First-principles data

When columbite-type manganese metavanadate is calculated with r²SCAN+U, the lowest zone-center optical phonon frequency is 74 1/cm. When K₂LiTaSe₂S₂ (No. 42) is calculated with r²SCAN+rVV10, the lowest zone-center optical phonon frequency is 62 1/cm, the highest zone-centre vibrational frequency including the LO shift is 441 1/cm and the average frequency ω_avg of the polar lattice vibrations is 103 1/cm. We ran r²SCAN+U on LiNbO3-type FeScO₃ and found that its lowest zone-center optical phonon frequency is 187 1/cm. When BaNi₄ (No. 147) is calculated with DFT-PBEsol, the lowest zone-center optical phonon frequency is 12 1/cm, the highest Γ-point phonon frequency without LO–TO splitting is 305 1/cm and the Ba vibrational wavenumber (in phase with its own images) is 50 1/cm. When LaBiFe₂O₆ (No. 146) is calculated with r²SCAN+U, the lowest zone-center optical phonon frequency is 86 1/cm. We ran r²SCAN+U on FeGaF5 (C2/m) and found that its lowest zone-center optical phonon frequency is 89 1/cm. We ran r²SCAN+U on Ca₄FeAl₅Si₆O₂₄(OH)₂ (No. 6) and found that its lowest zone-center optical phonon frequency is 66 1/cm. When cubic perovskite strontium manganite is calculated with r²SCAN+U, the lowest zone-center optical phonon frequency is 180 1/cm.